Computed values

At the r²SCAN level, orthorhombic Rb2Pt3S4 (Fmmm) (fixed Rb2Ni3S4 cell) shows a computed lowest direct bandgap of 1.037 eV.
At the r²SCAN level, In3Sb (Pmm2) (-1.2% biaxial strain in the (100) plane) (remark: doubtful) shows a mean density of states in a window of roughly ±0.2 eV centred on EF of 0.391 states/eV per atom, an avg. Fermi velocity vF of 7.857 10⁵ m/s and a strain energy of 1.890 meV/atom.
According to HSE06@PBE, orthorhombic Al2B4N5Sb (Amm2) has a computed energy gap of 1.32 eV.
According to PET-OMAD-S (machine-learned potential), trigonal Mg2STe (P3m1) ((11-20) in-plane biaxial strain of -2.4%) has a strain energy of 5.131 meV/atom and an avg. in-plane stress (+ = tension) of -1.210 GPa.
At the SevenNet-0 (machine-learned potential) level, NaCdSb (Pnma) (+2.4% biaxial strain in the (100) plane, other dimensions held) shows a strain energy of 7.163 meV/atom and an avg. in-plane stress (+ = tension) of 1.652 GPa.
According to PBE+D3(BJ), InSbSTe2 (R3m) has a cell volume per atom of 27.9 Å³/atom.
According to r²SCAN+rVV10, rhombohedral ZnSiN2 (zinc silicon nitride) (R3m) ((10-10) in-plane biaxial strain of -3%) has a cell volume per atom of 10.0 Å³/atom.
According to PBEsol0, La3Ti2N3O4 (I-4m2) (-1.5% uniaxial strain along [001]) has a computed energy gap of 2.85 eV.
At the PET-MAD-S 1.6 (machine-learned potential) level, tetragonal Ca3H2I4 (I4/mmm) (under 6 GPa) shows a cell volume per atom of 30.4 Å³/atom.
At the GGA-PBE level, monoclinic HfMoS5 (Pm) (under 2.5 GPa) shows a cell volume per atom of 23.5 Å³/atom.
According to GGA-PBEsol, Al2InGaSe6 (R3) (at 6 GPa) has a cell volume per atom of 20.3 Å³/atom.
At the r²SCAN level, a 2D sheet of MgP2SnS6 shows a computed lowest direct bandgap of 2.675 eV.